decomposition of surface-bound SiH4 to surface-bound SiH3 and H on Mo(110) with 7.1 coadsorbed F atoms per nm², 1.12 nm² cell | harmonic transition-state theory on RPBE//rev-vdW-DF2 (remark: the layer rearranges into a higher form than its reference, and a lower one may exist) | decadic logarithm of the reactive sticking coefficient at 300 °C in the absence of blocking by the layer: 0.0
decomposition of surface-bound RhCl(CO)2 to surface-bound Rh(CO)2 and Cl on Rh(111) with 7.9 coadsorbed CO per nm², 1.01 nm² cell | harmonic transition-state theory on RPBE//rev-vdW-DF2 (remark: the barrier may be too high, as the path starts above the reactants' lowest state; the layer rearranges into a higher form than its reference, and a lower one may exist; any barrier to entering the layer is left out; may be too fast, as any rise to the separated fragments isn't counted) | decadic logarithm of the reactive sticking coefficient at 300 °C in the absence of blocking by the layer: -8.4
decomposition of surface-bound Si2H6 to surface-bound SiH3SiH2 and H on Ru(0001) with 5.9 coadsorbed O atoms per nm², 1.02 nm² cell | harmonic transition-state theory on RPBE//rev-vdW-DF2 | decadic logarithm of the reactive sticking coefficient at 300 °C in the absence of blocking by the layer: 0.0